First-principles data

Within GGA-PBEsol, chalcopyrite magnesium silicon nitride (I-42d, No. 122) is found to have a lowest optical phonon at the zone centre (negative if imaginary) of 292.0 cm⁻¹, a mean electronic relative permittivity of 4.482, a long-wavelength refractive index (mean over directions) of 2.117 and a birefringence (extraordinary less ordinary index) of 0.077.
ZrAgZn2 (Fm-3m) was studied in r²SCAN, where its volume equals 16.6 Å³ per atom.
orthorhombic ordered K0.5Na0.5NbO3 (Amm2, No. 38) was studied in SevenNet-l3i5 (machine-learned potential), where its energy of formation equals -2.43 eV per atom.
Within rVV10, monoclinic C16H8F2N2S2 (P21/c, No. 14) is found to have an energy of formation of -0.17 eV per atom.
Within HISS, trigonal HfNbS4 (P-3m1, No. 164) (under uniaxial strain of +2.4% in the [1-100] direction) is found to have a computed band gap of 0.00 eV.
Within r2SCAN+D3(BJ), tetradymite-type Bi2Te2Se (under uniaxial strain of +0.75% in the [1-100] direction) is found to have a computed band gap of 0.51 eV. In the lab, Bi2Te2Se (R-3m) shows a band gap of 0.3 eV (n-type).
Within GGA-PBEsol, cubic NbFe2 (Fd-3m, No. 227) (ferromagnetic configuration) is found to have an energy of formation of -0.19 eV per atom. Experimentally, NbFe2 (C14, P63/mmc) has a formation enthalpy of -61.4 kJ/mol.
Within rMGGAC, C6H12N2O4 (P-1) is found to have a median energy of the optical transitions of 12.74 eV.